Calculations on initially bare Nb(110), after adsorbing 6.5 N per nm² (0.92 nm² cell) with rev-vdW-DF2//r2SCAN+rVV10 (remark: a rebuilt layer, which a real surface needn't reach; r2SCAN+rVV10 missed its lab check on level shifts) yield a work function of 4.38 eV and a change in work function from the unmodified surface of -0.34 eV. With HSE06, we obtain for the Ge–F complex (Ge_{Y}–F_{O}) in cubic yttrium oxide (charge -1, spin 1/2, on the Y site with 6 O at a mean 2.28 Å, about C1 symmetry, nucleus: O with 3 Y at 2.13 to 2.22 Å, 3.39 Å from the atom with the most spin) an isotropic ¹⁷O hyperfine coupling a of -10.8 MHz, an axial ¹⁷O hyperfine coupling b (A∥ = a + 2b) of -1.84 MHz, a quadrupole coupling eQVzz/h of ¹⁷O of 1.25 MHz, a field-gradient asymmetry η of 0.86, a net spin on the atom (in its Voronoi cell) of 0.024 electrons and a net s spin on the atom (in its PAW sphere) of 0.001 electrons. Calculations on He interstitial migration in Ni2Si (dinickel silicide) [Pnma] with RPBE on rescaled r2SCAN geometries (remark: not checked against measurements; an unconverged hop may be higher) yield a migration barrier for diffusion in three dimensions (without zero-point energy) of 0.68 eV and a migration barrier for diffusion in three dimensions (with zero-point energy from r2SCAN) of 0.63 eV. Calculations on polar orthorhombic HfO2 (space group Pca2_1) with 12.5% of the cations replaced by Al and 6.25% by W (stress-free, single Hf26Al4W2O64 special quasirandom structure, collective polarization reversal through the nonpolar tetragonal intermediate) with GGA-PBEsol (remark: not checked against measurements; the tetragonal structure is distorted) yield an energy of the reversed state relative to the start, with the dopants left in place of -14.2 meV per formula unit and a spontaneous polarization (half the charge switched along c) of 41.3 μC/cm².